PET-OMat-S (machine-learned potential) gives the Ti_Si^0 defect in TaTi2C2Si (P-3m1, No. 164) (48 atoms per supercell, pure elements as reference) an E_form of 1.2 eV.

AM05 gives the v_Ta^0 defect in TiTaCu2Ge4 (P4mm, No. 99) (32 atoms per supercell, pure elements as reference) (remark: doubtful: it includes the strain energy of another functional's geometry) an E_form of 2.3 eV.

HSE06 hybrid DFT gives a neutral Se vacancy in HgZn3S3Se (R3m) (32-atom cell, from the pure elements) an E_form of 2.4 eV.

r²SCAN+SOC gives a neutral Al-on-La antisite in La2Pd4AuAl3 (P-4m2) (40-atom cell, from the pure elements) an E_form of 2.5 eV.

HSE06 hybrid DFT predicts that the v_Ca^0 defect in Ca2PtO4 (Cmmm, No. 65) (28 atoms per supercell, pure elements as reference) (remark: doubtful: it includes the strain energy of another functional's geometry) has an E_form of 8.9 eV.

HSE06 hybrid DFT predicts that a neutral Si vacancy in KEuSiS4 (P21/m) (28-atom cell, from the pure elements) (remark: doubtful: it includes the strain energy of another functional's geometry) has an E_form of 3.6 eV.

r2SCAN meta-GGA predicts that the v_Au^0 defect in BaCaAu2As2 (P-3m1, No. 164) (24 atoms per supercell, pure elements as reference) (remark: doubtful) has an E_form of 0.8 eV.

MACE-MPA-0 (machine-learned potential) predicts that the Ni_Ga^0 defect (4-fold site) in Y2Ni4Ga3Si (P-4m2, No. 115) (30 atoms per supercell, pure elements as reference) has an E_form of 0.9 eV.